Simulation summary

aqueous [Co(C6H6O7)(H2O)3]⁺ (octahedral, singlet, ligand bound by 1 alcohol OH and 2 carboxyl O, protonated at carboxyl O and coordinated alcohol O; ligand, in any protonation state: citrate) was studied in ωB97M-V/SMD//B3LYP-D4 with no outer waters (remark: a species may have a lower form), where its intrinsic atomic orbital partial charge on cobalt equals 1.48 e, its IAO charge on the citrate ligand equals -1.07 e, its mean q_IAO per H₂O ligand equals 0.20 e and its IAO charge on the most positive H equals 0.452 e.